{"compound": "FeRhSi2", "space_group": "P4/mmm", "method": "r²SCAN", "formation energy [eV per atom]": -0.35}
{"compound": "LiCsCl2", "space_group": "P4/nmm, tetragonal", "method": "MACE-MPA-0 (machine-learned potential)", "formation energy [eV per atom]": -2.00}